cubic CaPb$_3$ [No. 221] / DFT-PBE / net magnetization 0.0 Bohr magnetons per atom
PbLuAuS3 [Cmc21] / rev-vdW-DF2 / net magnetization 0.0 Bohr magnetons per atom
cubic NaScPb [No. 216] / DFT-r2SCAN / net magnetization 0.0 Bohr magnetons per atom
AgSbS2 [Fd-3m] / DFT-r2SCAN / net magnetization 0.0 Bohr magnetons per atom
trigonal Na$_3$ScI$_6$ [No. 163] / r²SCAN+rVV10 / net magnetization 0.0 Bohr magnetons per atom
orthorhombic I (elemental iodine) [No. 68] / r²SCAN+D3 / net magnetization 0.0 Bohr magnetons per atom
trigonal LiCuI$_2$ [No. 156] / r²SCAN+rVV10 / net magnetization 0.0 Bohr magnetons per atom
hexagonal HfIrAl [No. 189] / DFT-r2SCAN / net magnetization 0.0 Bohr magnetons per atom
SrZn2 [P42/mmc] / DFT-r2SCAN / net magnetization 0.0 Bohr magnetons per atom
hexagonal K$_2$Se$_2$ (dipotassium diselenide) [No. 189] / r²SCAN+rVV10 / net magnetization 0.0 Bohr magnetons per atom
rhombohedral CoFe$_2$V$_3$O$_8$ [No. 166] / DFT-r2SCAN / net magnetization 0.0 Bohr magnetons per atom
tetragonal TaTc$_4$P$_2$ [No. 136] / DFT-r2SCAN / net magnetization 0.0 Bohr magnetons per atom
tetragonal Sc$_2$HfWOs$_2$ [No. 123] / DFT-r2SCAN / net magnetization 0.0 Bohr magnetons per atom
CsNa2CuO2 [I4/mmm] / r²SCAN+rVV10 / net magnetization 0.0 Bohr magnetons per atom
tetragonal ordered Sr$_{0.5}$Ca$_{0.5}$S [No. 123] / DFT-HSE06 / net magnetization 0.0 Bohr magnetons per atom
monoclinic MgPdI$_4$ [No. 8] / r²SCAN+rVV10 / net magnetization 0.0 Bohr magnetons per atom